[r2SCAN+rVV10 with HSE06 band edges] Ca2Sb2S5 [P21/c], La on Ca's site, site 4e at 0.33 0.23 0.17 (remark: further charges may be stable): unpaired-spin count for q = +1 = 0.00, unpaired-spin count for q = 0 = 1
[r2SCAN with HSE06 band edges] Sr2P2S6 [P21/c, #14], vacant S site (Vac_{S}), 4e site (0.36, 0.5, 0.26) (remark: further charges may be stable): double donor level (2+/+) above Ev = 0.32 eV, double donor level (2+/+) below Ec = 3.95 eV, donor level (+/0) above Ev = 0.80 eV, donor level (+/0) below Ec = 3.47 eV
[DFT (r2SCAN)] KCaBe2(BO3)2F [P-31c], (0001) surface, ending in Be over BO3, from the bulk band edges: conduction band minimum below the vacuum level = 1.14 eV
[r2SCAN+rVV10 with HSE06 band edges] Ca6Bi2AsP [P21/c, #14], C incorporated on the P sublattice (C_{P}) (remark: further charges may be stable): unpaired-spin count for q = 0 = 1, unpaired-spin count for q = -1 = 0.00
[DFT (r2SCAN)] Hf3NbC4 [R-3m, #166]: shortest Nb–C bond length = 2.27 Å, shortest Hf–C bond length = 2.30 Å
[r2SCAN with HSE06 band edges] Cu3PS4 [Pmn21], Er on Cu's site, site 2a at 0 0.15 0, in the growth that favours it most: ΔHf (EF = E_VBM + Eg/2) = 3.46 eV
[DFT (r2SCAN)] Ti3SiN2 [P63/mmc], dilute La solute (remark: it replaces Ti; with a chemical potential of -1.54 eV for the replaced atom): solution energy relative to the elemental solute = 1.96 eV
[DFT (r2SCAN)] Sc3Ni2Si4 [Pnma], (001) surface, ending in Si (out of NiSi) over Sc, Ni, Sc, Sc, Si, Si, Si, Si, Sc, Sc, Ni, Sc, Si, NiSi, NiSi, Si, Sc, Ni, Sc, Sc, Si, Si, Si, Si, Sc, Sc, Ni, Sc, Si, NiSi and Ni (out of NiSi): work function = 3.48 eV
[r2SCAN+rVV10] Ti2VSe6 [C2/m, #12]: net moment μ_net of the free-standing layer = 1.41 μB per formula unit, layer thickness between outermost atomic planes = 3.11 Å, relaxation strain of the exfoliated layer = 0.0 %, bulk interlayer spacing = 6.31 Å, shortest distance between atoms in adjacent layers = 3.79 Å
[hybrid DFT (HSE06)] YAG (Y3Al5O12), vacant O site (Vac_{O}) (remark: further charges may be stable): zero-phonon line for hole capture in charge state +1 = 3.65 eV, dFC (hole capture, initial charge state +1) = 1.84 eV, mean phonon energy of the q → q + 1 hole-capture transition with q = +1 = 52 meV, lower limit on the Huang–Rhys factor for hole capture by a center of charge +1 = 35.6, classical barrier ΔEb for non-radiative hole capture in the +1 charge state = 0.45 eV, peak emission energy Eem for hole capture at charge +1 (if radiative) = 1.81 eV
[hybrid DFT (HSE06)] MgO [Fm-3m, #225], defect pair of N incorporated on the O sublattice and a vacant O site (N_{O}–Vac_{O}): pairing energy (positive if bound) for EF at midgap = 0.61 eV, pairing energy (positive if bound) for EF at the CBM = 0.06 eV, pairing energy (positive if bound) for neutral defects = 1.94 eV
[r2SCAN with HSE06 band edges] Cu2CdSiSe2S2 [C2, #5], N incorporated on the Se sublattice (N_{Se}) (remark: further charges may be stable): acceptor level (0/-) above Ev = 0.45 eV, acceptor level (0/-) below Ec = 1.41 eV